Computed values

When a regular Al-O bond near the interface of amorphous Al2O3 on bixbyite In2O3(001) (0.4 Å into the amorphous Al2O3 from interface 1, total charge 0, reaction: Al-O + H2O → Al-OH + H-O) is calculated with r2SCAN+rVV10 (remark: one path at one site in one model; the bonds that change differ from those named; not checked against measurements), the initial-state energy on the reaction path, measured from the bare neutral site and isolated H₂O is -0.16 eV, the apparent reaction barrier measured from the isolated neutral site and gaseous H₂O is 1.08 eV and the energy of the final state with respect to the neutral site plus free H₂O is 0.12 eV. When an O vacancy near the interface of HfO2/SiO2 on Si(001) (0.3 Å into the Si from interface 1, the upper (001) face of Si against SiO2, total charge 0, reaction: Si-Si + H2O → Si-OH + H-Si) is calculated with r2SCAN+rVV10 (remark: one path at one site in one model; not checked against measurements), the initial-state energy on the reaction path, measured from the bare neutral site and isolated H₂O is -1.84 eV, the apparent reaction barrier measured from the isolated neutral site and gaseous H₂O is 1.39 eV and the energy of the final state with respect to the neutral site plus free H₂O is -0.21 eV. When oxygen vacancy (V_O) in the vicinity of the Si₄O₅N₂/Si(001) interface (0.3 Å into the amorphous Si4O5N2 from interface 1, total charge 0, reaction: Si-Si + H2O → Si-OH + H-Si) is calculated with RPBE (remark: one path at one site in one model; an end point may not be fully relaxed; the path dips below its start; not checked against measurements), the initial-state energy on the reaction path, measured from the bare neutral site and isolated H₂O is 1.71 eV. When a regular Al-O bond near the interface of amorphous HfO2 on amorphous Al2O3 (0.3 Å into the amorphous Al2O3 from interface 2, total charge 0, reaction: Al-O + H2O → Al-OH + H-O) is calculated with HSE06 (remark: one path at one site in one model; not checked against measurements), the initial-state energy on the reaction path, measured from the bare neutral site and isolated H₂O is 0.32 eV, the apparent reaction barrier measured from the isolated neutral site and gaseous H₂O is 1.14 eV and the energy of the final state with respect to the neutral site plus free H₂O is 1.06 eV. When regular hafnium-oxygen bond near the interface of amorphous HfO₂ on amorphous SiO₂ (2.1 Å into the amorphous HfO2 from interface 1, total charge 0, reaction: among the atoms of Hf-O + H2O, a step that breaks Hf-O, Hf-O, Hf-O and O-H and forms Hf-O, Hf-O, Hf-O, Hf-O, Hf-O and O-H) is calculated with HISS (remark: one path at one site in one model; not checked against measurements), the initial-state energy on the reaction path, measured from the bare neutral site and isolated H₂O is -0.30 eV and the energy of the final state with respect to the neutral site plus free H₂O is 1.24 eV. When a vacant O site near the interface of SiO₂ on the (001) surface of Si₀.₇₅Ge₀.₂₅ strained to Si (2.0 Å into the amorphous SiO2 from interface 1, total charge 0, reaction: Si-Si + H2O → Si-OH + H-Si) is calculated with r2SCAN+rVV10 (remark: one path at one site in one model; not checked against measurements), the initial-state energy on the reaction path, measured from the bare neutral site and isolated H₂O is -0.40 eV, the apparent reaction barrier measured from the isolated neutral site and gaseous H₂O is 0.68 eV and the energy of the final state with respect to the neutral site plus free H₂O is -1.49 eV. We ran HISS on a regular Zr-O bond near the interface of amorphous ZrO2 on amorphous SiO2 (2.1 Å into the amorphous ZrO2 from interface 1, total charge 0, reaction: Zr-O + H2O → Zr-OH + H-O) (remark: one path at one site in one model; the bonds that change differ from those named; an end point may not be fully relaxed; may include a change elsewhere in the stack; not checked against measurements) and found that its initial-state energy on the reaction path, measured from the bare neutral site and isolated H₂O is -0.40 eV. We ran HISS on a regular Hf-O bond near the interface of orthorhombic Hf0.5Zr0.5O2(100) on amorphous SiO2 (0.2 Å into the orthorhombic Hf0.5Zr0.5O2 from interface 1, total charge 0, reaction: among the atoms of Hf-O + H2O, a step that breaks Hf-O, O-Si and O-H and forms O-H) (remark: one path at one site in one model; not checked against measurements) and found that its initial-state energy on the reaction path, measured from the bare neutral site and isolated H₂O is -0.93 eV and its energy of the final state with respect to the neutral site plus free H₂O is -0.64 eV. We ran HISS on a regular Si-N bond near the interface of nitrided SiO2 on Si(001) (1.5 Å into the amorphous SiO2 from interface 1, total charge 0, reaction: Si-N + H2O → Si-OH + H-N) (remark: one path at one site in one model; not checked against measurements) and found that its initial-state energy on the reaction path, measured from the bare neutral site and isolated H₂O is 0.65 eV, its apparent reaction barrier measured from the isolated neutral site and gaseous H₂O is 2.00 eV and its energy of the final state with respect to the neutral site plus free H₂O is 0.85 eV. We ran r2SCAN on regular silicon-oxygen bond near the interface of amorphous La₂O₃ on amorphous SiO₂ (2.7 Å into the amorphous SiO2 from interface 1, total charge 0, reaction: Si-O + H2O → Si-OH + H-O) (remark: one path at one site in one model; not checked against measurements) and found that its initial-state energy on the reaction path, measured from the bare neutral site and isolated H₂O is 0.64 eV and its energy of the final state with respect to the neutral site plus free H₂O is -0.95 eV. When a regular Al-O bond near the interface of amorphous Al2O3 on amorphous SiO2 (0.6 Å into the amorphous Al2O3 from interface 1, total charge 0, reaction: Al-O + H2O → Al-OH + H-O) is calculated with r2SCAN+rVV10 (remark: one path at one site in one model; the bonds that change differ from those named; an end point may not be fully relaxed; not checked against measurements), the initial-state energy on the reaction path, measured from the bare neutral site and isolated H₂O is -1.41 eV. We ran RPBE on a-SiO₂/a-InGaZnO₄ interface with a nearby oxygen vacancy (5.9 Å into the amorphous SiO2 from interface 2, total charge 0, reaction: Si-Si + H2O → Si-OH + H-Si) (remark: one path at one site in one model; not checked against measurements) and found that its initial-state energy on the reaction path, measured from the bare neutral site and isolated H₂O is 0.27 eV, its apparent reaction barrier measured from the isolated neutral site and gaseous H₂O is 2.27 eV and its energy of the final state with respect to the neutral site plus free H₂O is 0.80 eV. When regular aluminum-oxygen bond near the interface of amorphous Al₂O₃ on amorphous InGaZn₄O₇ (2.9 Å into the amorphous Al2O3 from interface 1, total charge 0, reaction: Al-O + H2O → Al-OH + H-O) is calculated with RPBE (remark: one path at one site in one model; the bonds that change differ from those named; not checked against measurements), the initial-state energy on the reaction path, measured from the bare neutral site and isolated H₂O is 1.37 eV and the energy of the final state with respect to the neutral site plus free H₂O is 1.96 eV. When a regular Si-O bond near the interface of nitrided SiO2 on 4H-SiC(11-20) (0.7 Å into the amorphous SiO2 from interface 1, total charge 0, reaction: Si-O + H2O → Si-OH + H-O) is calculated with HSE06 (remark: one path at one site in one model; may include a change elsewhere in the stack; not checked against measurements), the initial-state energy on the reaction path, measured from the bare neutral site and isolated H₂O is 0.93 eV, the apparent reaction barrier measured from the isolated neutral site and gaseous H₂O is 2.21 eV and the energy of the final state with respect to the neutral site plus free H₂O is 1.93 eV. When a regular Al-O bond near the interface of Al2O3 on Ga-terminated GaAs(001) (1.2 Å into the amorphous Al2O3 from interface 1, the upper cation-terminated (001) face of GaAs against Al2O3, total charge 0, reaction: Al-O + H2O → Al-OH + H-O) is calculated with r2SCAN+rVV10 (remark: one path at one site in one model; not checked against measurements), the initial-state energy on the reaction path, measured from the bare neutral site and isolated H₂O is -0.87 eV, the apparent reaction barrier measured from the isolated neutral site and gaseous H₂O is 0.15 eV and the energy of the final state with respect to the neutral site plus free H₂O is 0.06 eV. We ran r2SCAN+rVV10 on a regular Si-O bond near the interface of SiO2 on the polar faces of GaN (1.3 Å into the amorphous SiO2 from interface 1, the Ga face, (0001), of GaN against SiO2, total charge 0, reaction: Si-O + H2O → Si-OH + H-O) (remark: one path at one site in one model; an end point may not be fully relaxed; not checked against measurements) and found that its initial-state energy on the reaction path, measured from the bare neutral site and isolated H₂O is -1.71 eV. When an ordinary near-interface As–As bond in Al₂O₃/In₀.₅Ga₀.₅As(001) (As-terminated substrate) (1.2 Å into the In0.5Ga0.5As from interface 2, the lower As-terminated (001) face of In0.5Ga0.5As against Al2O3, total charge 0, reaction: As-As + H2O → As-OH + H-As) is calculated with r2SCAN (remark: one path at one site in one model; an end point may not be fully relaxed; the path dips below its start; not checked against measurements), the initial-state energy on the reaction path, measured from the bare neutral site and isolated H₂O is -0.21 eV. When regular gallium-oxygen bond near the interface of amorphous HfO₂ on amorphous InGa₃Zn₂O₈ (2.2 Å into the amorphous InGa3Zn2O8 from interface 1, total charge 0, reaction: Ga-O + H2O → Ga-OH + H-O) is calculated with RPBE (remark: one path at one site in one model; may include a change elsewhere in the stack; not checked against measurements), the initial-state energy on the reaction path, measured from the bare neutral site and isolated H₂O is 1.00 eV, the apparent reaction barrier measured from the isolated neutral site and gaseous H₂O is 1.66 eV and the energy of the final state with respect to the neutral site plus free H₂O is 1.07 eV. We ran r2SCAN+rVV10 on a regular Si-O bond near the interface of Al2O3 on Si(001) (0.0 Å into the Si from interface 1, the upper (001) face of Si against Al2O3, total charge 0, reaction: Si-O + H2O → Si-OH + H-O) (remark: one path at one site in one model; the bonds that change differ from those named; not checked against measurements) and found that its initial-state energy on the reaction path, measured from the bare neutral site and isolated H₂O is -0.50 eV, its apparent reaction barrier measured from the isolated neutral site and gaseous H₂O is 1.63 eV and its energy of the final state with respect to the neutral site plus free H₂O is 0.77 eV. When regular zinc-oxygen bond near the interface of amorphous Al₂O₃ on amorphous InGa₃Zn₂O₈ (1.6 Å into the amorphous InGa3Zn2O8 from interface 1, total charge 0, reaction: Zn-O + H2O → Zn-OH + H-O) is calculated with HSE06 (remark: one path at one site in one model; the bonds that change differ from those named; not checked against measurements), the initial-state energy on the reaction path, measured from the bare neutral site and isolated H₂O is -0.28 eV, the apparent reaction barrier measured from the isolated neutral site and gaseous H₂O is 0.55 eV and the energy of the final state with respect to the neutral site plus free H₂O is 0.07 eV. We ran r2SCAN+rVV10 on a regular Hf-O bond near the interface of amorphous HfO2 on amorphous In2O3 (2.0 Å into the amorphous HfO2 from interface 1, total charge 0, reaction: Hf-O + H2O → Hf-OH + H-O) (remark: one path at one site in one model; the bonds that change differ from those named; may include a change elsewhere in the stack; not checked against measurements) and found that its initial-state energy on the reaction path, measured from the bare neutral site and isolated H₂O is -0.36 eV, its apparent reaction barrier measured from the isolated neutral site and gaseous H₂O is 0.93 eV and its energy of the final state with respect to the neutral site plus free H₂O is -0.43 eV.